According to r2SCAN+U+rVV10, K3LiMn2Br9 (No. 164) has an avg. Bader charge (K) of 0.89 e, an avg. Bader charge (Li) of 0.91 e, an avg. Bader charge (Mn) of 1.40 e and an avg. Bader charge (Br) of -0.71 e.